## Gd$_{2}$Cu$_{2}$Tl [Cmmm]
r2SCAN results
density: 9.75 g/cm³
energy above competing phases: -5 meV/atom
cohesive energy: 3.90 eV/atom
states at Fermi level: 0.69 per eV per atom

## hcp Mg [P6$_{3}$/mmc]
r2SCAN results
density: 1.79 g/cm³
cohesive energy: 1.71 eV/atom
states at Fermi level: 0.365 per eV per atom
measured: density 1.74 g/cm³ (cast), cohesive energy 1.53 eV per atom

## RbYS4 [P4/nbm]
r2SCAN+rVV10 results
density: 3.50 g/cm³
energy above competing phases: -5 meV/atom
cohesive energy: 4.36 eV/atom

## TlY3N2 [P63/mmc]
HSE06 results
density: 7.33 g/cm³
energy above competing phases: 19 meV/atom

## Hf3SnO8 [P2]
r2SCAN results
density: 8.90 g/cm³
energy above competing phases: 34 meV/atom
cohesive energy: 7.04 eV/atom

## KSbP$_{2}$S$_{6}$ [P2$_{1}$]
r2SCAN+rVV10 results
density: 2.82 g/cm³
energy above competing phases: -28 meV/atom
cohesive energy: 3.51 eV/atom

## Sc$_{17}$IrMo$_{3}$O$_{36}$ [P1]
r2SCAN results
density: 4.70 g/cm³
cohesive energy: 6.74 eV/atom

## Hf$_{3}$TaN$_{4}$ [Pm-3m]
r2SCAN results
density: 14.15 g/cm³
energy above competing phases: 130 meV/atom
cohesive energy: 7.42 eV/atom
states at Fermi level: 0.33 per eV per atom

## Sc$_{3}$CuGa$_{2}$ [P-3m1]
r2SCAN results
density: 5.15 g/cm³
energy above competing phases: 32 meV/atom
cohesive energy: 4.15 eV/atom
states at Fermi level: 0.64 per eV per atom

## BaSn$_{3}$S$_{4}$ [Pm]
r2SCAN+rVV10 results
density: 4.89 g/cm³
energy above competing phases: 43 meV/atom
cohesive energy: 4.08 eV/atom

## Hf$_{2}$Ni$_{3}$Cu$_{4}$ [C2/m]
r2SCAN results
density: 11.17 g/cm³
energy above competing phases: -9 meV/atom
cohesive energy: 5.01 eV/atom
states at Fermi level: 0.36 per eV per atom

## BaYCuS3 [Cmcm]
r2SCAN+rVV10 results
density: 4.69 g/cm³
energy above competing phases: -62 meV/atom
cohesive energy: 5.33 eV/atom